Calculated properties

Formula	Symmetry	Method	Calculated energy band gap [eV]	experiment
potassium lithium vanadium fluoride (K3LiV2F9)	C2/m	HSE06	0.00	-
potassium nickel rhodium sulfide (KNiRhS3)	P2_1/m	HSE06	1.71	-
CsHfCl14	P1	HSE06	1.43	-
ordered In0.25Ga0.75As	P-43m	GW (G0W0@r2SCAN)	1.04	In0.25Ga0.75As (alloy, F-43m): band gap = 1.18 eV (film, strained on GaAs, optical measurement)